Crystal & Functional & Remark & Result \\
\hline
film of LaPb₃(110) on Sc₂Se₃(001) & r2SCAN+rVV10 with HSE06 band edges & this method failed a lab check: a barrier's change between two metals on one substrate & n-type Schottky barrier 0.17 eV; p-type Schottky barrier 1.08 eV \\
In₀.₀₆₂₅Ga₀.₉₃₇₅As₀.₆₈₇₅Sb₀.₃₁₂₅/InAlAs (In fraction 0.5) interface, strained to InP (001) & HSE06+SOC & - & CBO (In₀.₅Al₀.₅As − In₀.₀₆₂₅Ga₀.₉₃₇₅As₀.₆₈₇₅Sb₀.₃₁₂₅) 0.201 eV; VBO (In₀.₀₆₂₅Ga₀.₉₃₇₅As₀.₆₈₇₅Sb₀.₃₁₂₅ − In₀.₅Al₀.₅As) 0.623 eV; calculated energy gap of In₀.₀₆₂₅Ga₀.₉₃₇₅As₀.₆₈₇₅Sb₀.₃₁₂₅ 0.605 eV; calculated energy gap of In₀.₅Al₀.₅As 1.429 eV \\
CaIn₂P₂(101̄0)/NaBr(100) interface & r2SCAN+rVV10 with HSE06 band edges & - & VBO (CaIn₂P₂ − NaBr) 4.47 eV; CBO (CaIn₂P₂ − NaBr) 0.27 eV \\
Cu₆Sn₅(100)/InGaP₂(100) [zincblende (110)] & r2SCAN+rVV10 & - & minimum distance across the interface d_min 2.25 Å; interface dipole -0.04 eV \\